{"formula": "thermal ALD of TiSi2 on Si-terminated C54 TiSi2(111) using TiI4 followed by SiH2I2", "case": "doses: 10 Pa for 2 s then 100 Pa for 10 s, with 5 s purges", "xc": "a mean-field microkinetic model on RPBE//rev-vdW-DF2 (worse than guessing on published processes)", "remark": "this model missed its lab check; saturation is unsure, as dense layers rebuild the surface; no growth of TiSi2; that may be false, as this functional puts deposition too far uphill; not yet steady", "net Si growth per cycle (300 °C) [atoms/nm²]": 0.0055, "net Ti growth per cycle (300 °C) [atoms/nm²]": 0.00, "net Si growth per cycle (400 °C) [atoms/nm²]": 0.010, "net Ti growth per cycle (400 °C) [atoms/nm²]": -0.0053}